Computed values

Task: estimate the DFT (PBEsol) result for cadmium-doped zinc blende ZnS, 41.7 at.% on the cation sublattice (stress-free, one quasi-random Zn28Cd20S48 cell) (remark: not checked against measurements).
Answer: lattice constant a 5.547 Å

Q: What does DFT-LDA give for polar orthorhombic Hf0.5Zr0.5O2 (space group Pca2_1) with 6.25% of the cations replaced by Sr and 6.25% by W (stress-free, one quasi-random Hf14Zr14Sr2W2O64 cell) (remark: not checked against measurements)?
A: The lattice constant a is 5.208 Å, the lattice constant b is 5.027 Å and the lattice constant c is 5.045 Å.

Q: What does r2SCAN meta-GGA give for rock-salt AlN co-doped with 8.33 at.% Sr and 8.33 at.% Si (cation basis) (stress-free, one quasi-random Al40Sr4Si4N48 cell) (remark: not checked against measurements)?
A: The lattice constant a is 4.209 Å.

Task: estimate the r²SCAN+rVV10 result for HfO2 (polar orthorhombic Pca2₁) doped with Lu on 6.25% of the cation sublattice and charge-balanced by vacancies on 1.56% of O sites ((111) film at +2% biaxial strain, one quasi-random Hf30Lu2O63 cell) (remark: not checked against measurements).
Answer: lattice constant a 5.282 Å, lattice constant b 5.071 Å and lattice constant c 5.103 Å

Q: What does DFT-LDA give for perovskite SrHfO3 with 1 La_Sr and 1 Na_Sr substitutions in 8 formula units (lowest arrangement found, stress-free, space group Pm, pseudocubic axes a ≤ b ≤ c) (remark: not checked against measurements)?
A: The lattice constant a is 4.026 Å, the lattice constant b is 4.028 Å, the lattice constant c is 4.031 Å, the volume per formula unit is 65.36 Å³, the mean bond angle at the anions that join octahedra is 154.4 degrees and the largest deviation of a cell angle from 90° is 0.6 degrees.

Q: What does DFT-LDA give for Hf-doped layered hexagonal Al0.75Sc0.25N with charge-compensating cation vacancies (Hf on 6.25%, vacancies on 2.08% of cation sites), layers held flat (clamped to the wurtzite phase's (0001) plane at -3% biaxial strain, one quasi-random Al32Sc12Hf3N48 cell) (remark: not checked against measurements)?
A: The lattice constant a is 3.160 Å and the lattice constant c is 4.575 Å.

Q: What does HSE06 hybrid DFT give for polar orthorhombic (Pca21) Hf0.5Zr0.5O2 with Y on 6.25% of the cation sites and P on 6.25% of the cation sites (stress-free, one quasi-random Hf14Zr14Y2P2O64 cell) (remark: not checked against measurements)?
A: The lattice constant a is 5.306 Å, the lattice constant b is 5.061 Å and the lattice constant c is 5.099 Å.

Task: estimate the r2SCAN meta-GGA result for layered hexagonal (held flat) AlN with Mg on 8.33% of the cation sites and Ti on 8.33% of the cation sites (clamped to the wurtzite phase's (0001) plane at +3% biaxial strain, one quasi-random Al40Mg4Ti4N48 cell) (remark: not checked against measurements).
Answer: lattice constant a 3.245 Å and lattice constant c 4.276 Å

Task: estimate the DFT-LDA result for layered hexagonal (held flat) BeO with Mg on 41.7% of the cation sites (stress-free, one quasi-random Be28Mg20O48 cell) (remark: not checked against measurements).
Answer: lattice constant a 3.043 Å and lattice constant c 4.289 Å

Task: estimate the r²SCAN+rVV10 result for anatase TiO2 with 1 In for Ti and 1 F for O in 16 formula units (lowest arrangement found, stress-free, space group Pmm2, the ideal anatase cell's axes a ≤ b) (remark: not checked against measurements).
Answer: lattice constant a 3.786 Å, lattice constant b 3.787 Å, lattice constant c 9.692 Å and volume per formula unit 34.74 Å³

Task: estimate the DFT-LDA result for magnesium and germanium co-doped GaN, hexagonal BN-like polymorph with planarity enforced, 4.17% and 4.17% of cation sites respectively (stress-free, one quasi-random Ga44Mg2Ge2N48 cell) (remark: not checked against measurements).
Answer: lattice constant a 3.287 Å and lattice constant c 4.644 Å

Q: What does r²SCAN+rVV10 give for zinc blende AlN with In on 16.7% of the cation sites and Y on 16.7% of the cation sites (stress-free, one quasi-random Al32In8Y8N48 cell) (remark: not checked against measurements)?
A: The lattice constant a is 4.608 Å.

Task: estimate the DFT (PBEsol) result for rock-salt ZnO doped with 41.7 at.% Ca (cation basis) (stress-free, one quasi-random Zn28Ca20O48 cell) (remark: not checked against measurements).
Answer: lattice constant a 4.504 Å

Task: estimate the DFT (PBEsol) result for Y-doped layered hexagonal AlN (8.33% of cation sites, layers held flat) (clamped to the wurtzite phase's (0001) plane at +1% biaxial strain, one quasi-random Al44Y4N48 cell) (remark: not checked against measurements).
Answer: lattice constant a 3.206 Å and lattice constant c 4.450 Å

Q: What does HSE06 hybrid DFT give for polar orthorhombic Hf0.5Zr0.5O2 (space group Pca2_1) with 6.25% of the cations replaced by Zn and 6.25% by W (stress-free, one quasi-random Hf14Zr14Zn2W2O64 cell) (remark: not checked against measurements)?
A: The lattice constant a is 5.258 Å, the lattice constant b is 5.025 Å and the lattice constant c is 5.063 Å.

Task: estimate the r²SCAN+rVV10 result for zinc blende ZnS with Mg on 16.7% of the cation sites (stress-free, one quasi-random Zn40Mg8S48 cell) (remark: not checked against measurements).
Answer: lattice constant a 5.415 Å